Na2ScSbSe2S2 [P2/m, monoclinic] by PBEsol → average high-frequency dielectric constant 8.732, orientationally averaged refractive index in the long-wavelength limit 2.955